Simulation summary

With r²SCAN+U, we obtain for ZnNiPdO$_4$ (#74) a number of electrons in occupied 2p states per O atom of 5.1 and a VBM-referenced center of mass of the occupied O 2p partial DOS of -4.22 eV.

Calculations on Ti$_4$GePN$_2$ (#187) with r²SCAN yield a number of electrons in occupied 3d states per Ti atom of 2.8, a normalized first moment of the occupied Ti 3d projected density of states about E$_F$ of -2.99 eV, a number of electrons in occupied 4s states per Ge atom of 1.5, a normalized first moment of the occupied Ge 4s projected density of states about E$_F$ of -9.06 eV, a number of electrons in occupied 4p states per Ge atom of 2.9 and a normalized first moment of the occupied Ge 4p projected density of states about E$_F$ of -3.48 eV.

With r²SCAN, we obtain for Ti$_2$Mn$_2$Ir$_2$AlSi (#115) a number of electrons in occupied 3p states per Al atom of 2.5, a normalized first moment of the occupied Al 3p projected density of states about E$_F$ of -3.93 eV, a number of electrons in occupied 3p states per Si atom of 3.0 and a normalized first moment of the occupied Si 3p projected density of states about E$_F$ of -4.85 eV.

With r²SCAN, we obtain for La2Fe3Sn5 (C2/m) a number of electrons in occupied 5s states per Sn atom of 1.4, a normalized first moment of the occupied Sn 5s projected density of states about E$_F$ of -7.67 eV, a number of electrons in occupied 5p states per Sn atom of 2.8 and a normalized first moment of the occupied Sn 5p projected density of states about E$_F$ of -2.96 eV.

Calculations on Y$_2$NiIr$_3$Ge$_4$ (#115) with r²SCAN yield a number of electrons in occupied 4s states per Ge atom of 1.4, a normalized first moment of the occupied Ge 4s projected density of states about E$_F$ of -9.61 eV, a number of electrons in occupied 4p states per Ge atom of 2.9 and a normalized first moment of the occupied Ge 4p projected density of states about E$_F$ of -4.06 eV.

Calculations on EuAm$_3$V$_4$O$_{16}$ (#115) with r²SCAN yield a number of electrons in occupied 5f states per Am atom of 6.1, a normalized first moment of the occupied Am 5f projected density of states about E$_F$ of -0.92 eV, a number of electrons in occupied 3d states per V atom of 2.9, a normalized first moment of the occupied V 3d projected density of states about E$_F$ of -4.97 eV, a number of electrons in occupied 2p states per O atom of 4.7 and a normalized first moment of the occupied O 2p projected density of states about E$_F$ of -3.97 eV.

Calculations on Sc$_2$RhAl$_3$ (#166) with r²SCAN yield a number of electrons in occupied 3d states per Sc atom of 1.8, a normalized first moment of the occupied Sc 3d projected density of states about E$_F$ of -1.69 eV, a number of electrons in occupied 4d states per Rh atom of 8.5, a normalized first moment of the occupied Rh 4d projected density of states about E$_F$ of -2.81 eV, a number of electrons in occupied 3p states per Al atom of 2.5 and a normalized first moment of the occupied Al 3p projected density of states about E$_F$ of -3.20 eV.

With r²SCAN, we obtain for magnesium tellurite (MgTeO$_3$) (#62) a number of electrons in occupied 5s states per Te atom of 1.4, a VBM-referenced center of mass of the occupied Te 5s partial DOS of -7.96 eV, a number of electrons in occupied 5p states per Te atom of 1.9, a VBM-referenced center of mass of the occupied Te 5p partial DOS of -4.65 eV, a number of electrons in occupied 2p states per O atom of 5.2 and a VBM-referenced center of mass of the occupied O 2p partial DOS of -3.10 eV.

With r²SCAN, we obtain for HoCu₄Cd (F4̄3m, No. 216) a number of electrons in occupied 5d states per Ho atom of 2.7, a normalized first moment of the occupied Ho 5d projected density of states about E$_F$ of -2.74 eV, a number of electrons in occupied 3d states per Cu atom of 9.8, a normalized first moment of the occupied Cu 3d projected density of states about E$_F$ of -3.12 eV, a number of electrons in occupied 4d states per Cd atom of 9.9 and a normalized first moment of the occupied Cd 4d projected density of states about E$_F$ of -9.19 eV.

With r²SCAN+rVV10, we obtain for K$_4$PaPu$_3$Te$_8$ (#166) a number of electrons in occupied 3p states per K atom of 6.0, a normalized first moment of the occupied K 3p projected density of states about E$_F$ of -14.97 eV, a number of electrons in occupied 6d states per Pa atom of 2.4, a number of electrons in occupied 5f states per Pa atom of 1.8, a normalized first moment of the occupied Pa 5f projected density of states about E$_F$ of -1.22 eV and a number of electrons in occupied 6d states per Pu atom of 1.9.

Calculations on La$_5$Sc$_4$Ag$_4$ (#87) with r²SCAN yield a number of electrons in occupied 4d states per Ag atom of 9.7 and a normalized first moment of the occupied Ag 4d projected density of states about E$_F$ of -5.24 eV.

Calculations on C$_9$H$_{15}$N$_9$OZn (#9) with r²SCAN+rVV10 yield a number of electrons in occupied 2p states per N atom of 3.3, a VBM-referenced center of mass of the occupied N 2p partial DOS of -4.09 eV, a number of electrons in occupied 1s states per H atom of 0.7 and a VBM-referenced center of mass of the occupied H 1s partial DOS of -4.58 eV.